Calculated properties

Crystal & Symmetry & System & Method & Remark & Result \\
\hline
ordered Mg$_{0.5}$Zn$_{0.5}$O & Pmc2$_1$, #26 & palladium-for-zinc substitution, ordered alloy, elemental reference states for all atomic chemical potentials & r2SCAN with HSE06 band edges & not checked against measurements & midgap formation energy 4.28 eV; defect charge state q (E$_F$ at midgap) 0.00 e \\
ordered GeSe$_{0.25}$S$_{0.75}$ & P$\bar{1}$, #2 & tellurium-for-selenium substitution, ordered alloy, elemental reference states for all atomic chemical potentials & r2SCAN+rVV10 with HSE06 band edges & not checked against measurements & midgap formation energy 0.66 eV; defect charge state q (E$_F$ at midgap) 0.00 e \\
InAl3P4 & P-43m & interstitial F, an ordered alloy, with the pure elements as reservoirs & r2SCAN with HSE06 band edges & a lower state may be missing; not checked against measurements & midgap formation energy -2.70 eV; defect charge state q (E$_F$ at midgap) -1 e \\
ordered Mg$_{0.25}$Zn$_{0.75}$Se & P$\bar{4}$3m, #215 & silver in an interstitial position, ordered alloy, elemental reference states for all atomic chemical potentials & HSE06 & a lower state may be missing; not checked against measurements & midgap formation energy 1.36 eV; defect charge state q (E$_F$ at midgap) 1 e; defect formation energy at the valence band maximum (q = +1) 0.04 eV \\
ordered In$_{0.5}$Al$_{0.5}$P & P$\bar{4}$m2, #115 & tin-for-aluminum substitution, atoms exchanged with reservoirs of the pure elements & HSE06 & a lower state may be missing; not checked against measurements & midgap formation energy 1.55 eV; defect charge state q (E$_F$ at midgap) 1 e; defect formation energy at the valence band maximum (q = +1) 0.41 eV; defect formation energy at the valence band maximum (q = 0) 2.49 eV; defect formation energy at the valence band maximum (q = -1) 4.70 eV \\
ordered Sc$_{0.125}$Al$_{0.875}$N & Cm, #8 & gold in an interstitial position, ordered alloy, elemental reference states for all atomic chemical potentials & rev-vdW-DF2 with HSE06 band edges & a lower state may be missing; not checked against measurements & midgap formation energy 5.89 eV; defect charge state q (E$_F$ at midgap) 1 e \\
ferroelectric lithium tantalate & R3c, #161 & barium-for-lithium substitution, atoms exchanged with reservoirs of the pure elements & rev-vdW-DF2 with HSE06 band edges & not converged with the cell's size; not checked against measurements & midgap formation energy 0.13 eV; defect charge state q (E$_F$ at midgap) 1 e \\
MgZn7Se8 & F-43m & Al on Zn's site, an ordered alloy, on the 24g site with 4 Se neighbours at a mean 2.46 Å, with the pure elements as reservoirs & rev-vdW-DF2 with HSE06 band edges & not checked against measurements & midgap formation energy -0.43 eV; defect charge state q (E$_F$ at midgap) 1 e \\
zircon-type hafnium silicate & - & cerium-for-hafnium substitution, atoms exchanged with reservoirs of the pure elements & r2SCAN with HSE06 band edges & not checked against measurements & midgap formation energy 1.18 eV; defect charge state q (E$_F$ at midgap) 0.00 e \\
Al4Sb3As & P-43m & interstitial Li, an ordered alloy, with the pure elements as reservoirs & rev-vdW-DF2 with HSE06 band edges & a lower state may be missing; not checked against measurements & midgap formation energy -0.61 eV; defect charge state q (E$_F$ at midgap) 1 e \\
Si2CN4 & Aea2 & Nb on Si's site, with the pure elements as reservoirs & rev-vdW-DF2 with HSE06 band edges & not converged with the cell's size; not checked against measurements & midgap formation energy 2.48 eV; defect charge state q (E$_F$ at midgap) 0.00 e \\
ordered Ga$_{0.5}$Al$_{0.5}$Sb & P$\bar{4}$m2, #115 & potassium-for-gallium substitution, ordered alloy, elemental reference states for all atomic chemical potentials & r2SCAN+rVV10 with HSE06 band edges & not converged with the cell's size; not checked against measurements & midgap formation energy 2.26 eV; defect charge state q (E$_F$ at midgap) 0.00 e \\
cubic STO & - & rhodium-for-titanium substitution, atoms exchanged with reservoirs of the pure elements & rev-vdW-DF2 with HSE06 band edges & not checked against measurements & midgap formation energy 7.48 eV; defect charge state q (E$_F$ at midgap) -1 e \\
ordered Mg$_{0.5}$Zn$_{0.5}$Se & P$\bar{4}$m2, #115 & tungsten in an interstitial position, ordered alloy, elemental reference states for all atomic chemical potentials & HSE06 & a lower state may be missing; a hybrid suits this metal reservoir poorly; not checked against measurements & midgap formation energy 4.95 eV; defect charge state q (E$_F$ at midgap) 2 e; defect formation energy at the valence band maximum (q = +3) 0.99 eV; defect formation energy at the valence band maximum (q = +2) 2.01 eV; defect formation energy at the valence band maximum (q = +1) 3.85 eV; defect formation energy at the valence band maximum (q = 0) 6.52 eV \\
ordered In$_{0.75}$Al$_{0.25}$As & P$\bar{4}$3m, #215 & platinum-for-aluminum substitution, ordered alloy, elemental reference states for all atomic chemical potentials & r2SCAN+rVV10 with HSE06 band edges & a lower state may be missing; not checked against measurements & midgap formation energy 2.49 eV; defect charge state q (E$_F$ at midgap) 0.00 e \\
ordered Ga$_{0.125}$Al$_{0.875}$N & Cm, #8 & gold-for-gallium substitution, ordered alloy, elemental reference states for all atomic chemical potentials & HSE06 & not checked against measurements & midgap formation energy 6.38 eV; defect charge state q (E$_F$ at midgap) -1 e; defect formation energy at the valence band maximum (q = +1) 5.83 eV; defect formation energy at the valence band maximum (q = 0) 6.99 eV; defect formation energy at the valence band maximum (q = -1) 8.99 eV; defect formation energy at the valence band maximum (q = -2) 11.61 eV \\
Ge4Se3S & P-1 & interstitial Au, an ordered alloy, with the pure elements as reservoirs & HSE06 & a lower state may be missing; not checked against measurements & midgap formation energy 1.27 eV; defect charge state q (E$_F$ at midgap) 1 e; defect formation energy at the valence band maximum (q = +1) 0.54 eV \\
Mg3CdTe4 & P-43m & Zr on Cd's site, an ordered alloy, with the pure elements as reservoirs & HSE06 & a hybrid suits this metal reservoir poorly; not checked against measurements & midgap formation energy 0.54 eV; defect charge state q (E$_F$ at midgap) 1 e; defect formation energy at the valence band maximum (q = +2) -1.83 eV; defect formation energy at the valence band maximum (q = +1) -0.84 eV; defect formation energy at the valence band maximum (q = 0) 1.10 eV \\
ordered Hf$_{0.5}$Zr$_{0.5}$O$_2$ & P$\bar{1}$, #2 & argon in an interstitial position, ordered alloy, elemental reference states for all atomic chemical potentials & rev-vdW-DF2 with HSE06 band edges & a lower state may be missing; not checked against measurements & midgap formation energy 6.13 eV; defect charge state q (E$_F$ at midgap) 0.00 e \\
3R-MoS2 & R3m & Ir on Mo's site, with the pure elements as reservoirs & r2SCAN+rVV10 with HSE06 band edges & not checked against measurements & midgap formation energy 4.37 eV; defect charge state q (E$_F$ at midgap) 0.00 e \\
cubic Sc2O3 & Ia-3 & Ce on Sc's site, on the 8a site with 6 O neighbours at a mean 2.12 Å, with the pure elements as reservoirs & rev-vdW-DF2 with HSE06 band edges & not checked against measurements & midgap formation energy 0.97 eV; defect charge state q (E$_F$ at midgap) 1 e \\
zeta-niobium(V) oxide & - & potassium-for-niobium substitution, atoms exchanged with reservoirs of the pure elements & r2SCAN with HSE06 band edges & not converged with the cell's size; not checked against measurements & midgap formation energy 9.95 eV; defect charge state q (E$_F$ at midgap) -2 e \\
YAl3N4 & Cm & Mn on Al's site, an ordered alloy, on the 2a site with 4 N neighbours at a mean 1.95 Å, in the growth that favours it most, with chemical potentials relative to the elements of -0.43 eV for Mn and -2.23 eV for Al & r2SCAN with HSE06 band edges & the host itself is unstable; the chemical potentials are unsure; not checked against measurements & midgap formation energy 0.52 eV \\
YAG (YAG) & Ia$\bar{3}$d, #230 & beryllium-for-aluminum substitution, Wyckoff 24d, CN = 4 (O), d$_{avg}$ = 1.77 Å, μ$_i$ = μ$_i$(elemental phase) & HSE06 & not checked against measurements & midgap formation energy 2.27 eV; defect charge state q (E$_F$ at midgap) -1 e; defect formation energy at the valence band maximum (q = +3) 1.50 eV; defect formation energy at the valence band maximum (q = +2) 2.10 eV; defect formation energy at the valence band maximum (q = -1) 5.41 eV \\
orthorhombic antimony sulfide & - & arsenic-for-sulfur substitution, 4c Wyckoff site, 3 Sb neighbors at an average of 2.72 Å, chemical potentials referenced to the elemental phases (Δμ$_i$ = 0) & r2SCAN+rVV10 with HSE06 band edges & not checked against measurements & midgap formation energy 1.19 eV; defect charge state q (E$_F$ at midgap) -1 e \\
disilicon dinitride oxide & Cmc2$_1$, #36 & fluorine-for-nitrogen substitution, atoms exchanged with reservoirs of the pure elements & r2SCAN with HSE06 band edges & not checked against measurements & midgap formation energy 1.47 eV \\
rhombohedral BTO & - & nitrogen in an interstitial position, atoms exchanged with reservoirs of the pure elements & r2SCAN with HSE06 band edges & a lower state may be missing; not checked against measurements & midgap formation energy 4.61 eV; defect charge state q (E$_F$ at midgap) 0.00 e \\
ordered Ga$_{0.875}$Al$_{0.125}$As & F$\bar{4}$3m, #216 & yttrium-for-aluminum substitution, ordered alloy, elemental reference states for all atomic chemical potentials & rev-vdW-DF2 with HSE06 band edges & not checked against measurements & midgap formation energy 0.30 eV; defect charge state q (E$_F$ at midgap) 0.00 e \\
fluorite calcium fluoride & - & potassium-for-calcium substitution, atoms exchanged with reservoirs of the pure elements & r2SCAN with HSE06 band edges & not checked against measurements & midgap formation energy 4.33 eV; defect charge state q (E$_F$ at midgap) -1 e \\
Al$_7$BN$_8$ & Cm, #8 & cadmium-for-aluminum substitution, ordered alloy, 4-fold N-coordinated 4b site, mean host bond length 1.90 Å, pure-element chemical potentials & rev-vdW-DF2 with HSE06 band edges & not checked against measurements & midgap formation energy 4.70 eV; defect charge state q (E$_F$ at midgap) -1 e \\
ordered ZnSe$_{0.25}$S$_{0.75}$ & P$\bar{4}$3m, #215 & calcium-for-zinc substitution, ordered alloy, elemental reference states for all atomic chemical potentials & HSE06 & not checked against measurements & midgap formation energy -1.35 eV; defect charge state q (E$_F$ at midgap) 0.00 e; defect formation energy at the valence band maximum (q = 0) -1.35 eV \\
cubic aluminum phosphide & - & rhenium-for-aluminum substitution, atoms exchanged with reservoirs of the pure elements & HSE06 & a hybrid suits this metal reservoir poorly; not checked against measurements & midgap formation energy 3.44 eV; defect charge state q (E$_F$ at midgap) 0.00 e; defect formation energy at the valence band maximum (q = +2) 2.18 eV; defect formation energy at the valence band maximum (q = +1) 2.50 eV; defect formation energy at the valence band maximum (q = 0) 3.44 eV; defect formation energy at the valence band maximum (q = -1) 5.70 eV \\